Q: What does r²SCAN give for GaCuCl4 (space group I-4) (-2% (001) biaxial strain)?
A: The lattice constant a is 5.350 Å, the lattice constant c is 10.32 Å, the density is 3.092 g/cm³, the mean distance to the nearest neighbour is 2.216 Å, the shortest distance from Ga to its first shell of neighbours is 2.197 Å and the longest distance from Ga to its first shell of neighbours is 2.197 Å.

Task: estimate the r²SCAN result for CdMg2Se2Te (space group Cmc21) (under uniaxial strain of -2% in the [100] direction).
Answer: lattice constant a 12.87 Å, lattice constant b 7.598 Å, lattice constant c 7.123 Å, density 4.257 g/cm³, mean distance to the nearest neighbour 2.622 Å and shortest distance from Mg to its first shell of neighbours 2.572 Å